CaNi3Al2 [P6/mmm] by r²SCAN → lattice constant a 5.239 Å, lattice constant c 3.757 Å, density 5.022 g/cm³, mean distance to the nearest neighbour 2.514 Å, mean distance from Ni to its 8 nearest neighbours 2.516 Å
HfSn3O8 [P2] by r2SCAN+D3(BJ)-ATM (remark: doubtful: it includes the strain energy of another functional's geometry) → energy of mixing from SnO2 and HfO2 in the Pbcn structure 10.15 meV/atom
Pd8SnGe [C2/m] by MACE-MPA-0 (machine-learned potential) → bulk modulus 135 GPa
TaNbW2 [Fm-3m] by HSEsol → density of states within about 0.2 eV of the Fermi level 0.625 states/eV per atom, mean Fermi velocity 7.897 10⁵ m/s
AlB4N5 [I-4m2], at 5 GPa by r²SCAN → lattice constant a 2.631 Å, lattice constant c 19.06 Å, density 3.529 g/cm³, mean distance to the nearest neighbour 1.605 Å, shortest distance from N to its first shell of neighbours 1.581 Å, longest distance from N to its first shell of neighbours 1.589 Å
SrPd4Ag [F-43m] by r²SCAN → density of states within about 0.2 eV of the Fermi level 0.608 states/eV per atom, Drude plasma energy (mean over directions) 4.194 eV, resistivity times mean free path, ρλ (mean over directions) 13.63 10⁻¹⁶ Ω m²
W3MoC4 [Amm2] by r2SCAN+SOC → formation energy -0.21 eV per atom
InAlB2P4 [Pmm2] by PBEsol → transverse speed of sound in a polycrystal 4.249 km/s, elastic Debye temperature 550.7 K
CrMn2Pt [P4/mmm] by HSE06 (remark: doubtful: it includes the strain energy of another functional's geometry) → formation energy -0.20 eV per atom
RuCoPbO6 [P312] by MACE-MPA-0 (machine-learned potential) → lowest optical phonon at the zone centre (negative if imaginary) 64.83 cm⁻¹
In2AlPSb2 [P1] by r2SCAN0+SOC → calculated band gap 1.81 eV
RhCu2Al4 [Cmmm] by r²SCAN → electron-phonon coupling constant λ 0.219, electrons' mean free path at 300 K 21.41 nm